Computed values

formula & symmetry & system & theory & remark & mean electron effective mass [electron masses] \\
\hline
double perovskite Ba$_2$ILiO$_6$ & - & - & r2SCAN meta-GGA & - & 0.60 \\
Ag$_2$CdS$_2$Se$_2$Si & #5 & - & HSE06 hybrid DFT & - & 0.18 \\
AsGaInP & #25 & - & DFT (PBEsol) & doubtful: the gap is so narrow that the bands may be inverted & 0.03 \\
Rb$_2$Se$_4$Sn$_2$Sr & #12 & fixed Rb$_2$SrSn$_2$S$_4$ cell & DFT (PBEsol) & - & 0.26 \\
C$_6$H$_4$BrNO$_3$ & #14 & under an applied pressure of 2 GPa & rVV10 & - & 1.59 \\
BaZrTi2O7 & C2 & - & AM05 & - & 1.99 \\
O$_6$Sn$_2$Te & #162 & - & DFT-LDA & doubtful & 1.47 \\
B$_7$NP$_6$ & #119 & -1.5% (001) biaxial strain & GFN1-xTB (tight binding) & - & 0.75 \\